Simulation summary

r²SCAN gives tetragonal Ca2MgF6 [P4_2/mnm, no. 136] a field gradient Vzz (Ca) of 2.40 ×10²¹ V/m², a field gradient's asymmetry (Ca) of 0.16, a quadrupole coupling size (Ca) of 2.37 MHz, a highest NQR line (Ca) of 0.506 MHz, a field gradient Vzz (Mg) of 0.63 ×10²¹ V/m² and a field gradient's asymmetry (Mg) of 0.61.